DFT results

* NaLi2F3 (space group Immm, No. 71): HSE06@PBE calculated band gap 9.8 eV
* Li3Sb (space group Fm-3m): GLLB-SC calculated band gap 1.7 eV; vs measured: band gap = 1.25 eV (β)